First-principles data

Calculations on the bond scission of adsorbed PH$_3$ that gives PH$_2$* and H* on ruthenium (0001) with r2SCAN+rVV10//rev-vdW-DF2 (remark: the same calculation in rev-vdW-DF2 missed its lab check; the saddle is mainly another motion than the bond's breaking) yield a forward activation barrier from the adsorbed reactant of 0.04 eV and a transition-state level on the energy profile, with the gas-phase reactant as zero of -1.81 eV.